According to r2SCAN+rVV10, the band of the As-H stretch of AsH2 bonded to Si (the lower in wavenumber of 2 such; one mode per cell) at the reacting site after the step AsH3(g) → AsH2* + H* (at the two atoms of one dimer (bare Si and bare C)) on Si(001)-2×1 surface without adsorbates (A_cell = 2.4 nm²) (remark: not checked against measurements; the product may have lower forms) has an out-of-plane IR intensity per cell of 3.4 km/mol. At the rev-vdW-DF2 level, the band of the rock of NH2 bonded to Si (2 modes per cell) at the reacting site after the step N-H* + Si(nPr)Cl3 → N-Si(nPr)Cl2* + HCl on β-Si3N4(0001) with 6.0 NH2 and 6.0 NH per nm² (1.5 nm² cell) (remark: not checked against measurements; the product may have lower forms) shows an out-of-plane IR intensity per cell of 11 km/mol.